First-principles data

| crystal | space group | functional | theoretical direct band gap [eV] |
|---|---|---|---|
| RbTlSnF6 | P3m1 | DFT (PBEsol) | 4.689 |